First-principles data

r²SCAN+rVV10 run on bare Cu(111), surface Cu atom (bonded to 9 Cu, and to Mg of the adsorbate; level with the adsorbate-free surface's top heavy atom; one of 3 alike) beside reacted MgCp2 (split into C5H5Mg (on Cu) and C5H5 (on Cu)), coverage 1.14 per nm² (remark: other products may be lower) finished: d_min(Cu–Cu) = 2.48 Å, longest Cu–Cu bond length = 2.53 Å, Cu–Mg(ads) bond length = 2.65 Å